Compound  Space group  Case  Functional  Static k value  measured
LiZrPtGa  F-43m, cubic  -  r2SCAN+D3(BJ)-ATM  24  -
lanthanum(III) phosphate  I4₁/a, tetragonal  same cell size and shape as LaAsO₄  PBEsol  25  unstrained LaPO4 (P21/c): static permittivity = 11.1 (ceramic, at microwave frequency)